Calculated properties

Calculations on In2Ga4Te3SSe2 [Cm] with r²SCAN+D3(BJ) yield a volume of 29.2 Å³ per atom.
Calculations on Ba2YAuO6 [Fm-3m, cubic] with DFT-r2SCAN yield a volume of 14.8 Å³ per atom.
With DFT-PBEsol, we obtain for Ba2La4S7O [R3m, rhombohedral] a volume of 30.2 Å³ per atom.
With PET-OMat-S (machine-learned potential), we obtain for Hg2BC2 [I4/mmm, tetragonal] a volume of 14.4 Å³ per atom.